Calculated properties

## RhVO4 [Cmcm]
r2SCAN results
root-mean-square displacement of Rh along one axis at 298 K: 0.056 Å
root-mean-square displacement of V along one axis at 298 K: 0.062 Å
root-mean-square displacement of O along one axis at 298 K: 0.081 Å